Formula  expt.  Method  Remark  Result
V<sub>2</sub>AlC(10-10) (P6<sub>3</sub>/mmc)/TiO<sub>2</sub>(110) (P4<sub>2</sub>/mnm) interface  -  r²SCAN+rVV10 with HSE06 band edges  this method failed a lab check: a barrier's change between two metals on one substrate  φ<sub>Bn</sub> 0.418 eV; φ<sub>Bp</sub> 2.96 eV
SrHfO<sub>3</sub>(001)/Pb(001) interface  -  r²SCAN+rVV10 with HSE06 band edges  -  φ<sub>Bn</sub> 2.06 eV
YSi on Ga2AsSb(001)  -  r²SCAN with HSE06 band edges  this method failed a lab check: a barrier's change between two contacts on one III–V crystal; this method failed a lab check: a barrier's change between two nitrides or other such compounds on Si or Ge  φ<sub>Bn</sub> -0.0981 eV; φ<sub>Bp</sub> 0.510 eV
a-Al<sub>0.9</sub>Ga<sub>0.1</sub>O<sub>1.5</sub>/GaN  -  r²SCAN with hybrid band edges  a learned potential made the glass; this method failed a lab check: barrier for electrons  conduction band offset (CBO, Al<sub>0.9</sub>Ga<sub>0.1</sub>O<sub>1.5</sub> relative to GaN) 2.34 eV
Pb(100) (Fm-3m)/HfZrO<sub>4</sub>(001) (P2<sub>1</sub>) [ferroelectric hafnia (100)] interface  -  r²SCAN+rVV10 with HSE06 band edges  this method failed a lab check: a barrier's change between two metals on one substrate  φ<sub>Bn</sub> 1.64 eV; φ<sub>Bp</sub> 4.08 eV
P6/mmm SrAg5(10-10) on Cmcm InBr(010)  -  r²SCAN+rVV10 with HSE06 band edges  this method failed a lab check: a barrier's change between two metals on one substrate  φ<sub>Bn</sub> 0.0767 eV; φ<sub>Bp</sub> 1.23 eV
Ag(111) (Fm-3m)/TiO<sub>2</sub>(101) (I4<sub>1</sub>/amd) interface  Ag on TiO2: Schottky barrier for electrons 0.9 eV (film, approximate, after annealing in air at 250 C, I-V)  r²SCAN+rVV10 with HSE06 band edges  this method failed a lab check: a barrier's change between two metals on one substrate  φ<sub>Bn</sub> 0.152 eV; φ<sub>Bp</sub> 3.44 eV
HfGe<sub>2</sub>/InGaAs<sub>2</sub>(110) metal-semiconductor junction  -  r²SCAN with HSE06 band edges  this method failed a lab check: a barrier's change between two contacts on one III–V crystal; this method failed a lab check: a barrier's change between two nitrides or other such compounds on Si or Ge  φ<sub>Bn</sub> -0.186 eV; φ<sub>Bp</sub> 0.705 eV
Ag(100) (Fm-3m)/InSb(100) (F-43m) interface  Ag on InSb: Schottky barrier for electrons 0.18 eV  r²SCAN+rVV10 with HSE06 band edges  this method failed a lab check: a barrier's change between two metals on one substrate  φ<sub>Bn</sub> 0.0209 eV; φ<sub>Bp</sub> 0.0679 eV
LiCl(001)/W(110) interface  -  r²SCAN+rVV10 with HSE06 band edges  -  φ<sub>Bn</sub> 3.60 eV
Ti<sub>2</sub>AlC(0001) (P6<sub>3</sub>/mmc)/ZnSe(110) (F-43m) interface, lattice match 2  -  r²SCAN+rVV10 with HSE06 band edges  this method failed a lab check: a barrier's change between two metals on one substrate  φ<sub>Bn</sub> 0.303 eV; φ<sub>Bp</sub> 2.04 eV
a-P<sub>0.7</sub>Hf<sub>0.3</sub>O<sub>2.35</sub>/GaN  -  r²SCAN with hybrid band edges  a learned potential made the glass; this method failed a lab check: barrier for electrons  conduction band offset (CBO, P<sub>0.7</sub>Hf<sub>0.3</sub>O<sub>2.35</sub> relative to GaN) 3.94 eV
quartz-structured GeO<sub>2</sub>(0001)/Cu(111) interface  -  r²SCAN+rVV10 with HSE06 band edges  -  φ<sub>Bn</sub> 0.470 eV
Pt<sub>3</sub>Sn(111)–1L Sb<sub>2</sub>Te<sub>3</sub> interface  -  r²SCAN+rVV10 with HSE06 band edges  the sheet didn't stay whole; this method failed a lab check: a barrier's change between two contacts, against spectra  φ<sub>Bn</sub> 0.207 eV; φ<sub>Bp</sub> 0.527 eV
Bi(0001) (R-3m)/C(111) (Fd-3m) interface  -  r²SCAN+rVV10 with HSE06 band edges  this method failed a lab check: a barrier's change between two metals on one substrate  φ<sub>Bn</sub> 4.18 eV; φ<sub>Bp</sub> 1.13 eV
Ti<sub>8</sub>C<sub>5</sub>(01-12) (R-3m)/InGaAs<sub>2</sub>(100) (P-4m2) [zincblende (110)] interface  -  r²SCAN+rVV10 with HSE06 band edges  this method failed a lab check: a barrier's change between two metals on one substrate  φ<sub>Bn</sub> -0.221 eV; φ<sub>Bp</sub> 0.780 eV